[GGA-PBEsol] Mg2SnZnO4 (Cmmm) (remark: doubtful: the cell and its end members may not have kept one structure): energy of mixing ΔE_mix (reference states: Mg3ZnO4 and Sn3ZnO4, both in space group Cmmm) = 150.5 meV atom⁻¹